Calculated properties

Formula & Space group & Theory & Result \\
\hline
monoclinic zinc nickel tungsten oxide (Zn2NiWO6) & No. 14 & r²SCAN+U & rate of change of the band gap with pressure -10.6 meV/GPa; calculated volume deformation potential of the band gap aV 1.90 eV; calculated rate of change of the minimum vertical gap with the natural logarithm of volume 0.94 eV; d ln M/d ln V 0.04; bulk modulus B 180 GPa \\
trigonal manganese platinum rhodium oxide (MnPtRhO6) & No. 163 & r2SCAN & size of the spin moment per manganese atom with spin-orbit interaction included 2.45 Bohr magnetons; size of the spin moment per rhodium atom with spin-orbit interaction included 0.35 Bohr magnetons; total ms (with SOC) 0.98 μB per formula unit \\
rhombohedral Sc4Pt2AgAu intermetallic & No. 166 & r2SCAN & average Bader volume of Sc 10.7 Å³; average Bader volume of Pt 28.4 Å³; average Bader volume of Ag 22.4 Å³; average Bader volume of Au 26.4 Å³ \\
Mg2AlO2(BO3) & Pbam & r2SCAN & me* (DOS) 0.43 mₑ; 300 K effective density of conduction-band states NC 7.1e+18 cm⁻³; E_CB2 − E_CB1 0.99 eV; effective mass of holes 1.8 mₑ; effective hole mass for density of states calculations 3.5 mₑ; hole effective density of states (Nv) at 300 K 1.6e+20 cm⁻³ \\